Relaxed structures from a DFT study of F on O's site next to La on Hf's site in HfZrO4 (Pc); polar orthorhombic phase, Hf and Zr in alternate (001) planes, on the O site with 1 Hf and 2 Zr at a mean 2.11 Å

They can include metastable forms, forms that only their symmetry keeps from distorting, and reference structures, such as a clean host or a free molecule. Many lattices were held, and may come from another functional. Learned potentials proposed many of the starting structures, and made any amorphous part.

A supercell with the defect (1 F, 23 Hf, 1 La, 95 O and 24 Zr atoms, charge -1, net moment 1 μB), relaxed in HSE06:
144
Lattice="-5.2731 -10.1022 5.0861 -5.25 5.0511 -10.1482 5.2808 -5.0511 -10.1641" pbc="T T T"
Zr -0.126 -1.227 -17.718
O -1.375 -4.852 -16.492
O -1.376 0.204 -16.439
O -0.706 -2.199 -15.928
Hf -2.424 -6.198 -15.237
Hf 0.201 -3.894 -15.235
Hf -2.438 -1.173 -15.207
O -3.855 -5.247 -13.987
O -1.191 -4.874 -13.961
O -3.808 -0.173 -13.961
O -1.182 0.176 -13.939
O -1.964 -7.254 -13.434
O -4.558 -2.885 -13.411
O 0.699 -2.881 -13.446
O -1.928 -2.184 -13.41
F -4.512 -7.904 -13.065
Zr -0.158 -6.243 -12.69
Zr -2.8 -3.892 -12.69
Zr 2.461 -3.876 -12.709
Zr -0.149 -1.194 -12.685
Zr -2.77 1.199 -12.665
Zr -2.661 -8.97 -12.597
Zr -5.59 -6.102 -12.56
O 3.735 -4.997 -11.484
O -4.024 -10.283 -11.37
O -1.365 -9.953 -11.398
O -4.016 -5.219 -11.376
O 1.174 -5.236 -11.42
O -1.415 -4.871 -11.411
O -4.023 -0.178 -11.411
O -1.389 0.182 -11.404
O -0.734 -7.271 -10.9
O 1.912 -2.852 -10.917
O -3.331 -2.843 -10.872
O -0.704 -2.19 -10.869
O -3.304 -7.947 -10.774
O -5.986 -7.22 -10.822
O -5.93 -2.136 -10.835
O -3.319 2.163 -10.824
Hf 0.206 -8.926 -10.165
Hf 0.185 -3.875 -10.157
Hf -2.462 -11.3 -10.143
Hf -5.078 -8.925 -10.118
Hf 2.796 -6.281 -10.13
Hf -2.455 -6.215 -10.14
Hf -5.047 -3.843 -10.108
Hf -2.438 -1.17 -10.15
Hf -5.07 1.169 -10.14
O -3.84 -10.291 -8.871
O -1.215 -9.899 -8.922
O -3.815 -5.224 -8.866
O 1.414 -5.245 -8.9
O -1.189 -4.865 -8.889
O -3.818 -0.193 -8.883
O -6.444 0.166 -8.879
O -1.193 0.181 -8.891
O 3.974 -5.034 -8.775
O -6.443 -4.875 -8.842
O -1.942 -12.297 -8.403
O 0.704 -7.917 -8.37
O 3.353 -7.32 -8.357
O 0.742 -2.873 -8.358
O -7.158 -2.191 -8.362
O -4.578 -7.915 -8.322
O -7.2 -7.224 -8.329
O -1.924 -7.198 -8.321
O -4.53 -2.867 -8.306
O -1.905 -2.182 -8.349
O -4.546 2.168 -8.336
Zr -0.163 -11.24 -7.679
Zr -2.796 -8.889 -7.626
Zr 2.478 -8.941 -7.614
Zr -5.419 -6.223 -7.579
Zr -0.147 -6.232 -7.604
Zr -8.032 -3.876 -7.599
Zr -2.764 -3.869 -7.59
Zr 2.489 -3.887 -7.626
Zr -5.405 -1.185 -7.599
Zr -0.14 -1.186 -7.618
Zr -2.77 1.174 -7.617
O 1.216 -10.258 -6.367
O -1.416 -9.778 -6.358
O -9.198 -5.347 -6.38
O -4.04 -10.271 -6.337
O -4.023 -5.229 -6.323
O 1.243 -5.233 -6.339
O -1.387 -4.858 -6.329
O -6.637 -4.836 -6.291
O -4.02 -0.185 -6.333
O -1.396 0.182 -6.338
O -0.819 -12.075 -5.978
O -8.507 -2.77 -5.874
O -3.364 -7.889 -5.789
O 1.913 -7.899 -5.796
O -5.993 -7.239 -5.779
O -0.693 -7.207 -5.766
O -3.325 -2.864 -5.776
O 1.917 -2.843 -5.823
O -5.924 -2.153 -5.756
O -0.704 -2.193 -5.802
O -3.369 2.191 -5.807
La 0.053 -13.891 -5.066
Hf -2.471 -11.23 -5.123
Hf -5.087 -8.921 -5.071
Hf 0.176 -8.926 -5.087
Hf -2.432 -6.234 -5.057
Hf -5.072 -3.866 -5.063
Hf 0.2 -3.871 -5.075
Hf -2.432 -1.179 -5.071
Hf -7.722 -6.211 -5.047
O -3.865 -10.315 -3.81
O -1.277 -9.867 -3.83
O -3.814 -5.231 -3.812
O -6.419 -4.886 -3.778
O -1.183 -4.868 -3.813
O -3.838 -0.193 -3.817
O -1.197 0.176 -3.817
O -9.013 -5.228 -3.689
O -1.793 -12.452 -3.493
O -4.552 -7.941 -3.277
O 0.707 -2.874 -3.27
O -1.922 -2.201 -3.295
O -7.174 -7.246 -3.244
O -1.932 -7.214 -3.242
O -4.571 -2.876 -3.25
Zr -2.801 -8.95 -2.52
Zr -5.39 -6.269 -2.524
Zr -0.156 -6.24 -2.529
Zr -2.778 -3.879 -2.547
Zr -0.151 -1.193 -2.53
O -4.043 -10.266 -1.256
O -4.041 -5.233 -1.265
O -1.41 -4.852 -1.261
O -1.358 -9.741 -1.145
O -3.373 -7.881 -0.714
O -5.996 -7.249 -0.708
O -3.366 -2.869 -0.732
O -0.711 -2.206 -0.705
Hf -2.455 -11.258 0
Hf -5.087 -8.919 0.023
Hf -2.432 -6.233 0
O -3.847 -10.263 1.243
O -3.829 -5.22 1.239
O -4.577 -7.918 1.824
